Simulation summary

crystal & space group & method & net moment [μB/atom] \\
\hline
MoMnP & P21/m & r2SCAN & 0.00 \\